Computed values

Within HSE, C₃H₆CdO₆ (C2/c, No. 15) is found to have a theoretical E_g of 6.03 eV.
Ba₂Cu₂ThSe₅ (C2/m, No. 12) was studied in HSE, where its theoretical E_g equals 1.37 eV.